Calculated properties

RPBE//rev-vdW-DF2 run on reaction NH₃* + Cl* → NH₂* + HCl* on Mo(321) precovered with 7.2 Cl per nm², 1.11 nm² surface supercell (remark: the barrier may be too high, as the path starts above the reactants' lowest state; the layer rearranges into a higher form than its reference, and a lower one may exist) finished: activation barrier from the separately adsorbed reactants = 2.19 eV, reverse activation barrier from the separately adsorbed products = 1.07 eV
PBEsol on rescaled r2SCAN geometries run on AlN in P63mc, cleavage through a sheet of Mn on Al sites in the (10-10) plane, wurtzite structure, 1.62 Mn per nm² or 1 per 4 primitive cells of the plane, neutral cell, cut between atomic planes 1.79 Å apart, with Al and N outermost on both sides (remark: not checked against measurements) finished: change in the rigid work of separation per Mn atom (from the pure crystal's) = -1.39 eV, peak traction (in rigid separation, estimated at r2SCAN's peak opening) = 39.7 GPa, relative change in the peak traction (from the pure crystal's, estimated at r2SCAN's peak opening) = -5.7 %
DFT-LDA run on Y/H co-substituted polar orthorhombic ZrO₂, Y at 6.25% of the cation sublattice and H at 3.12% of the anion sublattice, zero stress, single Zr₃₀Y₂O₆₂H₂ SQS, single domain, axis 1 ∥ long axis, axis 3 ∥ P (fluorite reference) (remark: not checked against measurements) finished: elastic constant C44 = 83 GPa, elastic constant C55 = 86 GPa, elastic constant C66 = 121 GPa
hybrid DFT (HSE06) run on 4H-carborundum, (Cl_C–V_Si) defect complex, ground-state structure at each charge state q (remark: the spin is unsure; its two charges lie on unlike sites or axes; not checked against measurements) finished: transition level above the valence band top at a hydrostatic volume change of -1.5% (+1/0) = 1.534 eV, transition level above the valence band top at a hydrostatic volume change of +1.5% (+1/0) = 1.525 eV, transition level above the valence band top at -2% biaxial strain in the (001) plane (+1/0) = 1.384 eV, transition level above the valence band top at +2% biaxial strain in the (001) plane (+1/0) = 1.470 eV, transition level above the valence band top at -1% strain under uniaxial stress along [100] in the most favourable orientation (+1/0) = 1.443 eV, transition level above the valence band top at +1% strain under uniaxial stress along [100] in the most favourable orientation (+1/0) = 1.497 eV
G0W0@ωB97X-D3(BJ)//ωB97X-D3(BJ) run on gaseous SiMe(OEt)2, name: diethoxo(methyl)silicon (remark: not checked against measurements) finished: binding energy of occupied level 19 (counted from the highest, with levels of like energy grouped) = 17.8 eV, binding energy of occupied level 20 (counted from the highest, with levels of like energy grouped) = 20.5 eV, binding energy of occupied level 21 (counted from the highest, with levels of like energy grouped) = 22.5 eV, binding energy of occupied level 22 (counted from the highest, with levels of like energy grouped) = 24.2 eV, binding energy of occupied level 23 (counted from the highest, with levels of like energy grouped) = 30.8 eV, binding energy of occupied level 24 (counted from the highest, with levels of like energy grouped) = 31.3 eV
DFT (r2SCAN) run on zirconium boride in P6/mmm, AlB₂-type, uniaxial tension along [101̄0], other stress components relaxed finished: transverse strain (perpendicular to the load and to [-12-10], at 12.5% tensile strain) = -3.6 %
DFT (r2SCAN) run on β-Ga2O3 in C2/m, N on O's site next to Zr on Ga's site, charge 0, on the O site with 4 Ga at 1.87 to 2.07 Å and the Ga site with 6 O at 1.94 to 2.07 Å, atom: Zr with 5 O at 2.02 to 2.23 Å and 1 N at 2.11 Å, part of the defect finished: Bader charge of Zr (ground state) = 2.63 e
HISS run on interstitial hydrogen close to the interface between pseudomorphic In₀.₅Ga₀.₅As and InP(001), 3.4 Å deep on the InP side of interface 1, q = +1 bonds to 1 P, q = -1 bonds to 1 In (remark: one site in one model; its depth differs with its charge; the same calculation in HSE06 missed its lab check) finished: effective correlation energy U (charge 0) = -0.68 eV
r2SCAN-D4/SMD//B3LYP-D4 run on aqueous cleavage of the Si-N bond of the silicon oxynitride cluster model Si(OSiH₃)(NH₂)₂-NHSiH₃ by HF with H₃PO₄, associative route in 1 M pre-associated etchant with 3 extra explicit solvent waters (remark: this method missed its lab check; probably overstates the barrier, as another protonated group would leave first; another of the molecules may react from a side branch more easily; ωB97M-V's Si-N barriers are far below those from measured etch rates) finished: Gibbs energy barrier at 25 °C (largest rise from the reactants or any minimum reached first, even off the path) = 77.8 kJ/mol, log10 of the Eyring rate per bond in s⁻¹ (25 °C, 1 mol/L of preassociated etchant) = -0.8
B2GP-PLYP-D3(BJ)//ωB97X-D3(BJ) run on gas-phase dissociative electron capture by [LaCl₃(py)] producing Cl⁻ and neutral [LaCl₂(py)], py: pyridine (remark: not checked against measurements) finished: thermochemical threshold energy at 0 K = 1.59 eV
HSE06 on r2SCAN geometries run on amorphous Ga-Zn-O with Ga:Zn = 5:1, Ga atom (bonded to 4 O; 3.76 Å from the defect) at interstitial H (charge -1; as a hydroxyl; nearest metals Ga at 2.4 Å, Ga at 2.5 Å, Ga at 2.6 Å, Ga at 2.6 Å and Ga at 2.9 Å) (remark: such values missed their lab check; a learned potential made the glass; metals trap two of the electrons; includes a lasting rearrangement of the glass) finished: quadrupole coupling C_Q of ⁷¹Ga = 16.5 MHz
DFT (r2SCAN) run on Ti at the bcc W Σ5 (310)[001] symmetric tilt GB, 0.79 nm² per solute atom (remark: only its sign was checked against measurements) finished: Rice-Wang change in the work of separation per solute atom (negative if embrittling) (solute at its most stable site on either fracture surface) = -0.93 eV, change in the work of separation per area (solute at its most stable site on either fracture surface) = -0.19 J/m²
HISS run on unsaturated bond on a Si atom bonded to three other Si atoms, close to the interface of HfO₂ on Si(001), 0.6 Å into the Si from interface 1, the upper (001) face of Si against HfO2, total charge 0, reaction: Si• + HCl → Si-Cl + H (remark: one path at one site in one model; the bonds that change differ from those named; the released atom ends up bonded, not free; not checked against measurements) finished: energy of the initial state relative to the neutral dangling bond alone and HCl in the gas = 1.37 eV, energy of the transition state relative to the neutral dangling bond alone and HCl in the gas = 1.49 eV, energy of the final state relative to the neutral dangling bond alone and HCl in the gas = -0.21 eV
hybrid DFT (HSE06) run on hafnium zirconate in Cmmm, Re_Zr finished: zero phonon line (electron capture at charge +1) = 2.86 eV, relaxation energy (electron capture at charge +1) = 1.09 eV, mean phonon energy (electron capture at charge +1) = 86 meV, lower bound on the Huang Rhys factor (electron capture at charge +1) = 12.7, classical barrier to nonradiative capture (electron capture at charge +1) = 0.72 eV, emission peak if radiative (electron capture at charge +1) = 1.77 eV
r2SCAN+rVV10 run on BCl₃ on fluorinated wurtzite ZnO(0001) (5.6 bridging F/nm²), intact molecule, surface coverage 0.92 nm^-2 (remark: not checked against measurements; the slab has an unscreened polarization field; a bond of the surface opens) finished: adsorption energy (negative if bound) = -2.30 eV
HSE06 on r2SCAN geometries run on amorphous In-Ga-Zn oxide (In:Ga:Zn = 1:1:2), O atom (bonded to 1 In, 1 Ga and 1 Zn; to 1 In, 1 Ga and 2 Zn without the defect; 3.27 Å from the defect) at an O vacancy holding one H (charge +1; as H on metal; the missing O was bonded to 1 In, 1 Ga and 2 Zn; nearest metals Ga at 1.8 Å, Zn at 2.2 Å, In at 2.5 Å, Zn at 2.9 Å and Ga at 3.2 Å) (remark: such values missed their lab check; a learned potential made the glass) finished: quadrupole coupling C_Q of ¹⁷O = 5.65 MHz
LAK on r2SCAN geometries run on amorphous 3:1:1 indium-gallium-zinc oxide, O atom (bonded to 2 In and 2 Ga; 2.77 Å from the defect) at an O vacancy holding two H (charge +2; as one H on metal and a hydroxyl; the missing O was bonded to 1 In and 2 Ga; nearest metals Ga at 1.9 Å, Ga at 2.2 Å, In at 2.8 Å, In at 3.4 Å and In at 3.5 Å) (remark: such values missed their lab check; a learned potential made the glass) finished: quadrupole coupling C_Q of ¹⁷O = 2.66 MHz
harmonic transition-state theory on rev-vdW-DF2 run on the reaction Ta(CH3O)4(NH)* + H* → Ta(CH3O)3(NH)* + CH3OH* on N-terminated ε-TaN(10-11) (remark: this method missed its lab check on barriers; only an estimate, as no saddle converged) finished: log10 of the forward rate constant in s⁻¹ (200 °C, per site at unit coverages) = 2.8, log10 of the forward rate constant in s⁻¹ (300 °C, per site at unit coverages) = 5.1, log10 of the forward rate constant in s⁻¹ (400 °C, per site at unit coverages) = 6.7, log10 of the backward rate constant in s⁻¹ (300 °C, per site at unit coverages) = 10.1
HSE06 ΔSCF on r2SCAN+rVV10 geometries run on hydroxylated m-ZrO₂(1̄11) at a bridging OH coverage of 4.5 nm⁻², Zr atom (in C4H12N2Zr; bonded to 2 N, and to 4 O of the surface) of the adsorbed product of the step O-H* + O-Zr(NMe2)3* → (O)2Zr(NMe2)2* + HNMe2 (earlier: Zr(NMe2)4 binds at O-H and loses NMe2 as HNMe2), at a coverage of 0.75/nm² (remark: its lab check passed, but had no case like this; the product may have lower forms; less sure for a transition metal in a compound) finished: core-level Zr 3d5/2 binding-energy shift (relative to the substrate's own line) = -0.98 eV
r2SCAN+rVV10 run on α-cristobalite SiO2(101) with 4.9 single silanols per nm², band of the Si-O stretch of OH bonded to Si (mixed with the bend of OH bonded to Si; motion of the slab's own bonds; 8 modes per cell) at the reacting site after the step O-SiMe3* + AlCl3 → O-AlCl2* + SiMe3Cl (earlier: SiMe3(NMe2) binds at O-H and loses NMe2 as HNMe2), 1.6 nm² cell (remark: such values missed their lab check in r2SCAN+rVV10; the product may have lower forms) finished: harmonic wavenumber (intensity-weighted mean) = 935 cm-1, harmonic wavenumber with D in place of H = 904 cm-1
optB86b-vdW on r2SCAN geometries run on zirconium(IV) carbide in Fm3̄m, dissolved Y, Δμ_i ≤ 0 and vacancy E_f ≥ 0 as the only bounds on the rich limits, no limits from other compounds (remark: the same calculation in r2SCAN missed its lab check; this route is in doubt) finished: equilibrium activation energy of diffusion by Zr vacancies, from its most stable site (Zr-rich) = 11.85 eV, equilibrium activation energy of diffusion by Zr vacancies, from its most stable site (C-rich) = 10.67 eV
r2SCAN molecular dynamics run on β-phase Si₃N₄(0001), clean and reconstructed, one impact of a neutral 25 eV H atom, 0 K slab, normal-incidence trajectory whose line lies 1.78 Å from N 0.8 Å under the top and 0.46 Å from Si 1.9 Å under the top (remark: not checked against measurements; one trajectory, not a mean) finished: kinetic energy of the reflected H = 22.87 eV, share of its energy that the reflected H keeps = 91.5 %, exit angle of the reflected H (from the normal) = 66 degrees, scattering angle of the reflected H (from its incident direction) = 114 degrees
LAK with a full core hole on r2SCAN geometries run on amorphous In-Ga oxide (In:Ga = 2:1), O atom (neighbours In at 2.02 Å (which has 6 O), In at 2.07 Å (5 O), In at 2.14 Å (6 O)), defect-free, quenched sample 2, 1 eV broadening, energy scale calibrated to ZnO's measured peak (remark: such values missed their lab check; a learned potential made the glass) finished: onset of the O K-edge absorption (where the cross-section reaches 0.25 Mb) = 531.34 eV, centroid of the O K-edge absorption (over 528 to 548 eV) = 538.46 eV, peak energy of the O K-edge absorption (1st of 3 peaks) = 532.7 eV, peak energy of the O K-edge absorption (2nd of 3 peaks) = 536.9 eV, peak energy of the O K-edge absorption (3rd of 3 peaks) = 540.4 eV
optB86b-vdW on r2SCAN geometries run on Zr in P63/mmc, Ca on Zr's site (remark: not checked against measurements) finished: solution energy (against bulk Ca) = 0.94 eV